First-principles data

At the r²SCAN level, the Ti-Mn compound Ti$_2$Mn (space group #63) shows a plasma frequency of 3.67 eV, a rms Fermi velocity of 3.13 ×10⁵ m/s, a resistivity times mean free path of 12.3 ×10⁻¹⁶ Ω m², a lowest plasma frequency of 1.95 eV, a highest plasma frequency of 4.60 eV and a resistivity times mean free path along best axis of 7.66 ×10⁻¹⁶ Ω m².
According to r²SCAN, strontium bismuth iridium oxide (Sr$_2$BiIrO$_6$) (space group #14) has a plasma frequency of 1.22 eV, a rms Fermi velocity of 1.83 ×10⁵ m/s, a resistivity times mean free path of 61.9 ×10⁻¹⁶ Ω m², a lowest plasma frequency of 1.14 eV, a highest plasma frequency of 1.27 eV and a resistivity times mean free path along best axis of 57.6 ×10⁻¹⁶ Ω m².
According to r²SCAN, neodymium copper silicide (NdCuSi) (space group #194) has a plasma frequency of 2.89 eV, a rms Fermi velocity of 3.84 ×10⁵ m/s, a resistivity times mean free path of 27.7 ×10⁻¹⁶ Ω m², a lowest plasma frequency of 1.56 eV, a highest plasma frequency of 3.36 eV and a resistivity times mean free path along best axis of 21.3 ×10⁻¹⁶ Ω m².
At the r²SCAN level, the Ag-In-Ga compound Ag$_7$In$_2$Ga$_2$ (space group #12) shows a plasma frequency of 5.65 eV, a rms Fermi velocity of 8.73 ×10⁵ m/s, a resistivity times mean free path of 14.3 ×10⁻¹⁶ Ω m², a lowest plasma frequency of 5.25 eV, a highest plasma frequency of 5.96 eV and a resistivity times mean free path along best axis of 13.1 ×10⁻¹⁶ Ω m².